Calculated properties

Compound, Symmetry, System, Method, Remark, Result, measured
β-MnO2, P42/mnm, -, r2SCAN with spin–orbit coupling, -, "orbital moments (spins along c, Mn) -0.014 μB; orbital moments (spins along a, Mn) -0.014 μB", -
schafarzikite-type MgSb2O4, -, Te substituting for Sb (Te_Sb), r2SCAN with HSE06 band edges, -, transition level below conduction band (-1/-3) 0.12 eV, -
P2O5, Fdd2, evaluated at temperature T = 300 K, r²SCAN, -, frequency below which heat is carried (50%) 98 cm-1; frequency below which heat is carried (90%) 410 cm-1, -
Fe2Se3O9, P63/m, -, LDA, -, net magnetic moment 0.14 μB/atom, -
Mg3As2, Ia-3, at 300 K, r²SCAN, -, frequency below which heat is carried (50%) 41 cm-1; frequency below which heat is carried (90%) 99 cm-1, -
vertical PbFI/In2Se3-oct heterostructure of monolayers, -, -, r2SCAN+rVV10 with HSE06 band edges, this method failed a lab check: barrier for holes, hole barrier from the lower sheet into the upper 0.025 eV, -
SrY2Si3O10, P-1, "V on Y's site, site 2i at 0.34 0.24 0.69, in the growth that favours it most", r2SCAN with HSE06 band edges, -, formation energy with Fermi level in mid gap 0.40 eV, -
Ce2KS6, Immm, -, HSE06, -, sizes of the largest moments within atomic spheres (Ce) 0.98 μB, -
VF3, C2/c, -, r2SCAN with spin–orbit coupling, -, "orbital moments (spins along [1 0 −1], V) -0.040 μB", -
AlGaCu2S4, I-42m, -, r²SCAN, -, powder d 0.86 pm/V; largest d with pump and harmonic polarised alike 1.18 pm/V; Miller ratio 0.005 pm/V, -
β-Mn-type Al2Mo3C, -, "neutral Mo vacancy defect (Vac_Mo), under molybdenum-rich conditions", r²SCAN, -, unrelaxed formation energy 2.29 eV, -
wurtzite-stannite ZnCu2SiS4, -, at the r2SCAN geometry, G0W0@r2SCAN, -, calculated band gap 2.76 eV, "band gap 3.04 eV (orthorhombic, wurtzite-derived)"
AgSrBa, C2/m, -, r²SCAN, -, resistivity times mean free path along worst axis 61.5 ×10⁻¹⁶ Ω m², -
In2Cu4MnTi, P4/mmm, -, r2SCAN with spin–orbit coupling, -, "orbital moments (spins along c, Mn) 0.010 μB; orbital moments (spins along a, Mn) 0.010 μB", -
SrC2O2N2, R3c, "S substituting for N (S_N), 18b position, fractional coordinates 0.02, 0.12, 0.64, equilibrated with the material's decomposition products", r2SCAN with HSE06 band edges, -, formation energy with Fermi level at valence band top (charge +1) 0.41 eV, -
InAuSr, Pnma, -, r²SCAN, -, quadrupole coupling size (Au) 312 MHz; highest NQR line (Au) 156 MHz, -
VCe3Tl3Se8, R-3m, -, r2SCAN+rVV10, -, mean Bader basin volume (Tl) 31.8 Å³; mean Bader basin volume (Ce) 20.6 Å³; mean Bader basin volume (V) 11.6 Å³; mean Bader basin volume (Se) 34.6 Å³, -
AuPd2Mo, R3m, 197Au Mössbauer spectrum, r²SCAN, -, quadrupole splitting (Au) 1.16 mm/s; field gradient Vzz (Au) 10.9 ×10²¹ V/m²; field gradient's asymmetry (Au) 0.00, -
HfZrTiIr, Imm2, -, r²SCAN, -, field gradient Vzz (Ir) 20.5 ×10²¹ V/m²; field gradient's asymmetry (Ir) 0.07; quadrupole coupling size (Ir) 405 MHz; highest NQR line (Ir) 203 MHz, -
In6PtGe2O9, Fm-3m, "Eu substituting for In (Eu_In), Δμ at the growth limit of lowest defect ΔHf", r2SCAN with HSE06 band edges, -, formation energy with Fermi level at valence band top (charge +2) 0.01 eV; formation energy with Fermi level at valence band top (charge +1) 0.32 eV, -
MoN on β-Ga2O3(-201), -, -, r²SCAN, -, interface energy 1.27 J/m², -
Al3AcEuO7, P21, -, r2SCAN+U, -, Curie temperature 0.37 K; mean field temperature 0.94 K; Curie Weiss temperature 0.94 K; magnon bandwidth 0.14 meV; spin wave stiffness 0.14 meV Å²; exchange stiffness 0.00 pJ/m, -
Cu4AuAl, C2/m, 197Au Mössbauer spectrum, r²SCAN, -, quadrupole splitting (Au) 0.73 mm/s; field gradient Vzz (Au) 6.52 ×10²¹ V/m²; field gradient's asymmetry (Au) 0.59, -
Sc2Pt2O7, Fd-3m, "neutral Pt vacancy defect (Vac_Pt), under platinum-rich conditions", r²SCAN, "ends as Sc on Pt's site, 4.9 Å from a vacancy of Sc", formation energy 5.92 eV, -